Simulation summary

In-Zn-O in the amorphous phase (In:Zn at. ratio 5:1), O atom (bonded to 4 In; 3.23 Å from the defect) at two interstitial H from a split H2 (charge 0; as one H on metal and a hydroxyl; the metals nearest to either H are In at 1.8 Å, Zn at 2.3 Å, In at 2.6 Å, In at 2.8 Å and In at 3.2 Å) by DFT-r2SCAN (remark: not checked against measurements; a learned potential made the glass; with the core hole its sign may differ) → initial-state contribution to the O 1s binding energy shift from the average over O atoms in the defect-free film -0.17 eV, O 1s binding energy shift in the initial-state approximation, relative to the same atom without the defect -0.02 eV